Computed values

formula  case  theory  remark  intrinsic-atomic-orbital (IAO) charge of Si (ground state) [e]
(001)Si/HfO2 structure  Si atom (bonded to 1 N at 1.83 Å and 3 Si at 2.34 to 2.47 Å; bonded to the added N; 1.7 Å into the Si from the interface) at a Si dangling bond (backed by three Si) with N in place of the Si (charge 0; 1.0 Å into the Si from the interface) in a stack  DFT-HSE06  one small model of the interface  0.36